{"compound": "ScMgIn6", "space_group": "P4/mmm", "method": "r²SCAN", "absorptive part of the interband relative permittivity at 0.5 eV": 145, "absorptive part of the interband relative permittivity at 0.75 eV": 81, "absorptive part of the interband relative permittivity at 1 eV": 64, "absorptive part of the interband relative permittivity at 1.25 eV": 48, "absorptive part of the interband relative permittivity at 1.5 eV": 38, "absorptive part of the interband relative permittivity at 2 eV": 23}
{"compound": "YSeS", "space_group": "P21/c", "method": "r²SCAN", "absorptive part of the interband relative permittivity at 0.5 eV": 0.00, "absorptive part of the interband relative permittivity at 0.75 eV": 0.00, "absorptive part of the interband relative permittivity at 1 eV": 0.03, "absorptive part of the interband relative permittivity at 1.25 eV": 10, "absorptive part of the interband relative permittivity at 1.5 eV": 21, "absorptive part of the interband relative permittivity at 2 eV": 18}
{"compound": "Tm2NiAs2", "space_group": "P63/mmc", "method": "r²SCAN", "absorptive part of the interband relative permittivity at 0.5 eV": 1.4, "absorptive part of the interband relative permittivity at 0.75 eV": 7.0, "absorptive part of the interband relative permittivity at 1 eV": 15, "absorptive part of the interband relative permittivity at 1.25 eV": 20, "absorptive part of the interband relative permittivity at 1.5 eV": 20, "absorptive part of the interband relative permittivity at 2 eV": 8.1}
{"compound": "Y2NiPd3Ge4", "space_group": "P-4m2", "method": "r²SCAN", "absorptive part of the interband relative permittivity at 3 eV": 8.8, "absorptive part of the interband relative permittivity at 5 eV": 7.8}
{"compound": "ScIrGe", "space_group": "P4/nmm", "method": "r²SCAN", "absorptive part of the interband relative permittivity at 0.5 eV": 26, "absorptive part of the interband relative permittivity at 0.75 eV": 34, "absorptive part of the interband relative permittivity at 1 eV": 30, "absorptive part of the interband relative permittivity at 1.25 eV": 22, "absorptive part of the interband relative permittivity at 1.5 eV": 15, "absorptive part of the interband relative permittivity at 2 eV": 10}
{"compound": "SrBi3", "space_group": "Pm-3m", "method": "r2SCAN+rVV10", "absorptive part of the interband relative permittivity at 3 eV": 6.2, "absorptive part of the interband relative permittivity at 5 eV": 4.2}
{"compound": "Ta3NbCo2", "space_group": "Fmm2", "method": "r²SCAN", "absorptive part of the interband relative permittivity at 3 eV": 22, "absorptive part of the interband relative permittivity at 5 eV": 13}
{"compound": "ZrMoN2", "space_group": "Pnma", "method": "r²SCAN", "absorptive part of the interband relative permittivity at 0.5 eV": 51, "absorptive part of the interband relative permittivity at 0.75 eV": 19, "absorptive part of the interband relative permittivity at 1 eV": 15, "absorptive part of the interband relative permittivity at 1.25 eV": 12, "absorptive part of the interband relative permittivity at 1.5 eV": 11, "absorptive part of the interband relative permittivity at 2 eV": 13}